| formula | case | theory | remark | result |
|---|---|---|---|---|
| polar o-phase (Pca21) ZrO₂ (010) film with 8 layers of metal ions and vacuum on both sides | polarization along c, fluorine substituted for oxygen 2:1 on both surfaces, 2 O replaced per surface per 27 Å² cell | r2SCAN+rVV10 | not checked against measurements | normalised mid-film polar displacement δ/δ_bulk along the bulk displacement direction 76 %; magnitude of the cation off-centring relative to the anions, parallel to the surface, at the centre of the film 0.219 Å; magnitude of the relative cation–anion displacement along the surface normal in the middle of the slab 0.000 Å |
| gas-phase negative ion formation via e⁻ + SiHF₂I → SiF₂I + H⁻ | - | r2SCAN-D4//ωB97X-D3(BJ) | not checked against measurements | thermodynamic energy threshold E_thr at 0 K 3.07 eV |
| bixbyite indium oxide | Si atom occupying an In lattice site (SiIn), In(S₆) site, q = +1, without phonon-carrier scattering | HSE06 (partly with r2SCAN force constants) + T-matrix and Boltzmann transport | the same calculation in r2SCAN missed its lab check on dopants that give free carriers; the defect's scattering is probably a little low | defect density threshold for 10% suppression of κ_ph at T = 300 K 1.5e+20 per cm³ |
| clean Mo(110) | reaction Br* + H* → HBr (ligand's removal by adsorbed hydrogen; following HBr → Br* + H*), surface cell area 1.12 nm² | r2SCAN+rVV10 | - | zero-point vibrational contribution to the energy of reaction to the separated products -0.03 eV |